DFT results

[rMS-RPBEl] SnAgNi2(100) surface (space group #40), 8.8 Å film: WF = 4.48 eV
[r2SCAN] GaMg2(10-10) surface (space group #155), 9.2 Å film: WF = 3.46 eV